With transition-state theory on r2SCAN+rVV10 (no better than guessing on published processes), we obtain for the initial uptake of tricarbonyl(trimethylenemethane)ruthenium with no inhibitor on TiN(111), with a full layer of F in the places of the next N versus amorphous SiO2 with 4.1 OH per nm² (precursor partial pressure 10 Pa) (remark: this method missed its lab check on sticking probabilities; first steps on ideal surfaces, not a film's selectivity; one patch of a glass that a learned potential made; the reference surface relaxed to a lower form; the slab has a lower form; this approach missed its lab check on selectivity; uptake on F-covered TiN may be too high) a log10 of the uptake rate on F-covered TiN over that on SiO2 (150 °C) of -14.0.